DFT results

Within r2SCAN+D3(BJ), Sb7PS12 (Pm) is found to have an electron effective mass m* of 0.59 m_e.
Pb3MoO6 (C2/m) ((001) plane strained biaxially by -3%) was studied in WC, where its electron effective mass m* equals 0.64 m_e.
MgRh2S4 (Fd-3m) was studied in LDA, where its electron effective mass m* equals 0.39 m_e.
Within r²SCAN, trizinc divanadate (C2/m) is found to have an electron effective mass m* of 2.59 m_e.
Within rVV10, C16H4Cl4N4 (P-1) (pressure: 4 GPa) is found to have an electron effective mass m* of 1.20 m_e.
Within HSE06, MgCoSn2O6 (R3) is found to have an electron effective mass m* of 0.30 m_e.
Xe (Fm-3m) (at 8 GPa) was studied in HSE06+D3, where its electron effective mass m* equals 0.40 m_e.
LiSr2AuO4 (P4/mmm) (+2% biaxial strain in the (001) plane, other dimensions held) was studied in mBJ, where its electron effective mass m* equals 1.30 m_e.
MgGaF5 (C2/c) was studied in r²SCAN, where its electron effective mass m* equals 0.57 m_e.
C5FeO5 (C2/c) (pressure: 1 GPa) was studied in HSE06+D3 (remark: doubtful: two programs disagree under rVV10), where its electron effective mass m* equals 3.16 m_e.
Ga5Al2As4P3 (R3m) was studied in PBEsol, where its electron effective mass m* equals 0.09 m_e.
RbMgAs (P4/nmm) was studied in rSCAN, where its electron effective mass m* equals 0.16 m_e.